First-principles data

Compound	System	Functional	Mean bond length from Al to the ligand's sulfuryl O [Å]	⟨r(Al–OH2)⟩ [angstrom]	Number of H-bonds donated to outer-shell waters	Number of solute–outer water hydrogen bonds with the solute as acceptor
Al(SO$_4$)(H$_2$O)$_5$⁺ (aq)	octahedral, singlet, ligand bound by 1 sulfuryl O; ligand, in any protonation state: sulfate	B3LYP-D4/C-PCM with 12 explicit outer waters	1.878	1.913	8	3